r²SCAN predicts that YRuBN (P4/nmm) has an average Bader volume per Y atom of 13.2 Å3, an average Bader volume per Ru atom of 15.7 Å3, an average Bader volume per B atom of 6.4 Å3 and an average Bader volume per N atom of 15.2 Å3.
r2SCAN+rVV10 gives Au3Bi2Sb (Cmcm) an average Bader volume per Au atom of 23.0 Å3, an average Bader volume per Bi atom of 26.8 Å3 and an average Bader volume per Sb atom of 24.4 Å3.
r2SCAN+rVV10 predicts that CsLiHgS2 (Cmme) has an average Bader volume per Cs atom of 36.9 Å3, an average Bader volume per Li atom of 3.7 Å3, an average Bader volume per Hg atom of 25.3 Å3 and an average Bader volume per S atom of 34.3 Å3.
r2SCAN+rVV10 predicts that LiTlScBr5 (C2/c) has an average Bader volume per Li atom of 3.9 Å3, an average Bader volume per Tl atom of 32.8 Å3, an average Bader volume per Sc atom of 10.4 Å3 and an average Bader volume per Br atom of 39.0 Å3.
r²SCAN gives Cr2NiPt5 (Pbam) an average Bader volume per Cr atom of 9.5 Å3, an average Bader volume per Ni atom of 10.5 Å3 and an average Bader volume per Pt atom of 17.0 Å3.
r²SCAN gives Fe6RhPd (Cmmm) an average Bader volume per Fe atom of 11.5 Å3, an average Bader volume per Rh atom of 16.6 Å3 and an average Bader volume per Pd atom of 16.5 Å3.
r2SCAN+U gives BaNiIrO6 (P312) an average Bader volume per Ba atom of 25.8 Å3, an average Bader volume per Ni atom of 6.7 Å3, an average Bader volume per Ir atom of 10.9 Å3 and an average Bader volume per O atom of 14.0 Å3.
r²SCAN predicts that Sr2Cu3Ge5 (Ibam) has an average Bader volume per Sr atom of 18.0 Å3, an average Bader volume per Cu atom of 16.0 Å3 and an average Bader volume per Ge atom of 21.2 Å3.
r²SCAN gives ZrOS (P213) an average Bader volume per Zr atom of 11.2 Å3, an average Bader volume per O atom of 12.1 Å3 and an average Bader volume per S atom of 23.5 Å3.
r²SCAN predicts that La2RuAgC (P4/mmm) has an average Bader volume per La atom of 22.6 Å3, an average Bader volume per Ru atom of 24.5 Å3, an average Bader volume per Ag atom of 29.4 Å3 and an average Bader volume per C atom of 12.8 Å3.
r2SCAN+rVV10 gives C12H16N2O4Se (C2) an average Bader volume per C atom of 11.9 Å3, an average Bader volume per H atom of 5.2 Å3, an average Bader volume per O atom of 17.5 Å3, an average Bader volume per N atom of 12.6 Å3 and an average Bader volume per Se atom of 8.5 Å3.
r²SCAN predicts that Ni12SnB5 (Immm) has an average Bader volume per Ni atom of 10.3 Å3, an average Bader volume per Sn atom of 14.6 Å3 and an average Bader volume per B atom of 7.0 Å3.
r2SCAN+U predicts that Cu2Ti3V(PO4)6 (P1) has an average Bader volume per Cu atom of 13.3 Å3, an average Bader volume per Ti atom of 6.7 Å3, an average Bader volume per V atom of 7.7 Å3, an average Bader volume per P atom of 2.8 Å3 and an average Bader volume per O atom of 15.3 Å3.
r2SCAN+rVV10 gives KAgHgBr5 (C2/c) an average Bader volume per K atom of 22.6 Å3, an average Bader volume per Ag atom of 18.3 Å3, an average Bader volume per Hg atom of 26.4 Å3 and an average Bader volume per Br atom of 37.4 Å3.
r²SCAN gives NaGdFeH6 (F-43m) an average Bader volume per Na atom of 7.9 Å3, an average Bader volume per Gd atom of 16.3 Å3, an average Bader volume per Fe atom of 10.8 Å3 and an average Bader volume per H atom of 7.5 Å3.
r²SCAN predicts that Mg4In7Bi (C2/m) has an average Bader volume per Mg atom of 9.1 Å3, an average Bader volume per In atom of 31.9 Å3 and an average Bader volume per Bi atom of 39.4 Å3.
r2SCAN+rVV10 predicts that CuI2Cl (P2_1/m) has an average Bader volume per Cu atom of 14.9 Å3, an average Bader volume per I atom of 37.6 Å3 and an average Bader volume per Cl atom of 27.3 Å3.
r²SCAN predicts that HfZr2Al (P4/mmm) has an average Bader volume per Hf atom of 22.5 Å3, an average Bader volume per Zr atom of 20.0 Å3 and an average Bader volume per Al atom of 22.5 Å3.
r2SCAN+rVV10 gives Na3Bi3US8 (R-3m) an average Bader volume per Na atom of 9.4 Å3, an average Bader volume per Bi atom of 21.8 Å3, an average Bader volume per U atom of 19.5 Å3 and an average Bader volume per S atom of 32.5 Å3.
r²SCAN gives V3Mn (Pm-3n) an average Bader volume per V atom of 12.0 Å3 and an average Bader volume per Mn atom of 16.1 Å3.
r²SCAN predicts that CeIr2Zn20 (Fd-3m) has an average Bader volume per Ce atom of 19.8 Å3, an average Bader volume per Ir atom of 19.8 Å3 and an average Bader volume per Zn atom of 14.7 Å3.
r2SCAN+U gives Tl3UI7 (P1) an average Bader volume per Tl atom of 35.2 Å3, an average Bader volume per U atom of 22.6 Å3 and an average Bader volume per I atom of 49.5 Å3.
r2SCAN+U predicts that Cu2Mn3Cr(PO4)6 (P1) has an average Bader volume per Cu atom of 10.4 Å3, an average Bader volume per Mn atom of 6.9 Å3, an average Bader volume per Cr atom of 7.5 Å3, an average Bader volume per P atom of 2.8 Å3 and an average Bader volume per O atom of 14.5 Å3.
r²SCAN gives Ba3Pb2TeO9 (P-1) an average Bader volume per Ba atom of 23.8 Å3, an average Bader volume per Pb atom of 16.3 Å3, an average Bader volume per Te atom of 8.7 Å3 and an average Bader volume per O atom of 14.3 Å3.
r2SCAN+U gives BiNiV2O8 (P-3m1) an average Bader volume per Bi atom of 15.8 Å3, an average Bader volume per Ni atom of 8.8 Å3, an average Bader volume per V atom of 7.8 Å3 and an average Bader volume per O atom of 15.4 Å3.
r2SCAN+rVV10 gives BaMnSe2 (P2_1/c) an average Bader volume per Ba atom of 27.6 Å3, an average Bader volume per Mn atom of 14.8 Å3 and an average Bader volume per Se atom of 36.7 Å3.
r²SCAN gives ScSi2 (C2/m) an average Bader volume per Sc atom of 11.6 Å3 and an average Bader volume per Si atom of 20.4 Å3.
r²SCAN gives Pd2Pt9In (P4/mmm) an average Bader volume per Pd atom of 13.6 Å3, an average Bader volume per Pt atom of 16.3 Å3 and an average Bader volume per In atom of 12.4 Å3.
r2SCAN+rVV10 predicts that LiPb2BiSe4 (P2/m) has an average Bader volume per Li atom of 4.2 Å3, an average Bader volume per Pb atom of 25.1 Å3, an average Bader volume per Bi atom of 23.7 Å3 and an average Bader volume per Se atom of 33.3 Å3.
r²SCAN predicts that Ni5Cu2Al (Pbam) has an average Bader volume per Ni atom of 11.9 Å3, an average Bader volume per Cu atom of 11.4 Å3 and an average Bader volume per Al atom of 5.2 Å3.
r2SCAN+U gives TaMo2O8 (Cm) an average Bader volume per Ta atom of 9.4 Å3, an average Bader volume per Mo atom of 11.1 Å3 and an average Bader volume per O atom of 17.3 Å3.
r²SCAN gives HoB2C2 (P4/mbm) an average Bader volume per Ho atom of 14.0 Å3, an average Bader volume per B atom of 3.5 Å3 and an average Bader volume per C atom of 14.5 Å3.